Simulation summary

At the PBEsol level, the (112̄0) surface plane of GeLaNi (No. 194) (8.2 Å film) shows an electronic density of states near the Fermi level (within about 0.2 eV) of 1.103 states/eV per atom.